Formula, Space group, Functional, Frequency of the lowest Γ-point optical mode (negative values denote imaginary frequencies) [cm⁻¹]
La3ZnO, "Pm-3m, no. 221", SevenNet-l3i5 (machine-learned potential), 38.01